Computed values

According to r2SCAN meta-GGA, Hf4Zr2In3N3 (C2/c) has a plasma frequency of 3.50 eV, a root mean square (RMS) electron velocity on the Fermi surface of 4.68 ×10⁵ m/s, a ρ·λ of 19.8 ×10⁻¹⁶ Ω m², a minimum plasma frequency of 3.37 eV, a largest principal value of ω_p of 3.57 eV and a resistivity scaling figure of merit ρλ for the best axis of 18.8 ×10⁻¹⁶ Ω m².